Computed values

* CdHg2SeTe2 in I-4m2: r2SCAN+D3(BJ)-ATM calculated energy separation between the highest filled and lowest empty states 0.000 eV
* Sn3Ge8Si in P3m1, P substituting for Ge (site 4 of 8), 1 in 24: LDA calculated energy separation between the highest filled and lowest empty states 0.000 eV
* silver indium selenide (AgInSe2) in R-3m, #166, Hg incorporated on the In sublattice, substituted fraction x = 1/7: HSE06 calculated energy separation between the highest filled and lowest empty states 0.000 eV
* SnSb4Se7 in P-3m1, As substituting for Se (site 4 of 4), 1 in 28: r2SCAN+rVV10 calculated energy separation between the highest filled and lowest empty states 0.000 eV
* ZrIBr2 in Amm2, neutral Br vacancy (site 1 of 3), 32-atom cell: r2SCAN+rVV10 calculated energy separation between the highest filled and lowest empty states 0.000 eV
* calcium silver nitride (Ca2AgN) in Cmcm, #63, neutral interstitial B atom, supercell size: 32 atoms: HSE06 calculated energy separation between the highest filled and lowest empty states 0.000 eV
* potassium copper sulfide (KCuS) in P6_3/mmc, #194, neutral Cu interstitial, supercell size: 24 atoms: HSE06 calculated energy separation between the highest filled and lowest empty states 0.771 eV, total magnetic moment per cell 1 μ_B, maximum site-projected spin moment 0.191 μ_B
* BiSb3Y4 in Pm-3m, #221, neutral Bi interstitial, supercell size: 32 atoms: r2SCAN calculated energy separation between the highest filled and lowest empty states 0.000 eV
* AlIn5P4Sb2 in P3m1, #156, Sn incorporated on the Sb sublattice (site 1 of 2), substituted fraction x = 1/6: TM calculated energy separation between the highest filled and lowest empty states 0.000 eV
* NiO6PoSr2 in C2/m, #12, neutral vacancy on the Sr sublattice, supercell size: 30 atoms: r2SCAN+rVV10+SOC calculated energy separation between the highest filled and lowest empty states 0.000 eV
* As3Ga5InN3 in P3m1, #156: MS1 calculated energy separation between the highest filled and lowest empty states 0.000 eV
* lead titanium tin oxide (Pb3TiSn2O9) in P3m1, #156, In incorporated on the Pb sublattice (site 3 of 3), substituted fraction x = 1/6: HSE06 calculated energy separation between the highest filled and lowest empty states 0.000 eV
* As3In6N2P in P1, #1, neutral P on the N site (site 2 of 2), supercell size: 24 atoms: HISS calculated energy separation between the highest filled and lowest empty states 0.117 eV
* CrVO4-type O4PV in Cmcm, #63, neutral vacancy on the P sublattice, supercell size: 36 atoms: HSEsol (remark: not the ground state) calculated energy separation between the highest filled and lowest empty states 0.513 eV, total magnetic moment per cell 7 μ_B, maximum site-projected spin moment 1.278 μ_B
* calcium tin sulfide (CaSn2S5) in Pmmn, #59, neutral vacancy on the Ca sublattice, supercell size: 32 atoms: GW (G₀W₀@r2SCAN) calculated energy separation between the highest filled and lowest empty states 0.646 eV
* In3GaAs3Sb in Amm2: r2SCAN+D3(BJ) calculated energy separation between the highest filled and lowest empty states 0.062 eV
* α-cristobalite GeO2 in P41212, Ni substituting for Ge, 1 in 8: r2SCAN calculated energy separation between the highest filled and lowest empty states 0.777 eV
* antiperovskite Ca3SnO in Pm-3m, Si substituting for Sn, 1 in 8: rev-vdW-DF2 calculated energy separation between the highest filled and lowest empty states 0.000 eV
* triclinic CaGe2O5, Rh incorporated on the Ge sublattice (site 1 of 3), substituted fraction x = 1/8: r2SCAN calculated energy separation between the highest filled and lowest empty states 0.772 eV
* InGa5PSb5 in P3m1, Zn substituting for Ga (site 1 of 5), 1 in 20: HSE06 calculated energy separation between the highest filled and lowest empty states 0.000 eV
* zirconium palladium arsenide (ZrPdAs) in P6_3/mmc, #194: r2SCAN+D3(BJ)-ATM calculated energy separation between the highest filled and lowest empty states 0.000 eV
* ordered Ga0.75Al0.25P0.75Sb0.25 in P3m1, #156, Ge incorporated on the Ga sublattice (site 2 of 6), substituted fraction x = 1/18: HSE06 calculated energy separation between the highest filled and lowest empty states 0.000 eV
* Fe2OSe2Sr in Pmmn, #59, Ba incorporated on the Sr sublattice, substituted fraction x = 1/4: r2SCAN (remark: not the ground state) calculated energy separation between the highest filled and lowest empty states 0.074 eV
* stannite Cu2GeHgS4, As incorporated on the Hg sublattice, substituted fraction x = 1/4: GAM calculated energy separation between the highest filled and lowest empty states 0.000 eV
* titanium palladium silicide (TiPdSi) in Pnma, #62: TPSS calculated energy separation between the highest filled and lowest empty states 0.000 eV
* As2Ga5In2Sb5 in Imm2, #44, Se incorporated on the As sublattice, substituted fraction x = 1/4: HSE06 calculated energy separation between the highest filled and lowest empty states 0.000 eV
* ordered Ta1.75Nb0.25C in P3m1, #156: PBEsol calculated energy separation between the highest filled and lowest empty states 0.000 eV
* Ge2Si4Sn in R3m, #160, neutral vacancy on the Si sublattice (site 5 of 8), supercell size: 42 atoms: r2SCAN (remark: doubtful: a label or description may not fit the structure that was computed) calculated energy separation between the highest filled and lowest empty states 0.000 eV
* ordered HgSn0.5Si0.5As2 in I-4, #82, Al incorporated on the Hg sublattice (site 2 of 2), substituted fraction x = 1/8: vdW-DF3-opt1 calculated energy separation between the highest filled and lowest empty states 0.000 eV
* ordered HfS0.75Se1.25 in Pm, #6, P incorporated on the Se sublattice (site 2 of 5), substituted fraction x = 1/10: HSE06+D3(BJ) calculated energy separation between the highest filled and lowest empty states 0.000 eV
* platinum sulfide (PtS) in P4_2/m, #84, Ga incorporated on the Pt sublattice (site 3 of 3), substituted fraction x = 1/16: LDA calculated energy separation between the highest filled and lowest empty states 0.000 eV
* indium bismuth oxide (InBiO4) in Cmmm, #65, S incorporated on the O sublattice (next to 2 Bi and 1 In), substituted fraction x = 1/16: B1WC (remark: doubtful: the k-points may have missed a band edge, or a crossing of bands) calculated energy separation between the highest filled and lowest empty states 0.350 eV